the reaction CH3OH* + Br* → CH3O* + HBr* on Mo(110) by harmonic transition-state theory on r²SCAN+rVV10//rev-vdW-DF2 (remark: the same calculation in rev-vdW-DF2 missed its lab check on barriers) → log10 of the forward rate constant in s⁻¹ (200 °C, per site at unit coverages) -1.2, log10 of the forward rate constant in s⁻¹ (300 °C, per site at unit coverages) 1.2, log10 of the forward rate constant in s⁻¹ (400 °C, per site at unit coverages) 2.9, log10 of the backward rate constant in s⁻¹ (300 °C, per site at unit coverages) 9.9